baddeleyite (ZrO2), nitrogen-titanium pair (N_O–Ti_Zr), charge 0, spin 1/2, on the O site with 3 Zr at a mean 2.09 Å, about C1 symmetry, nucleus: O with 3 Zr at 2.05 to 2.16 Å, 2.83 Å from the atom with the most spin by r2SCAN on HSE06 geometries (remark: this charge is never the stable one) → electric quadrupole interaction constant eQV_zz/h of O-17 -0.46 MHz, integrated spin magnetization in the atom's Voronoi volume 0.026 electrons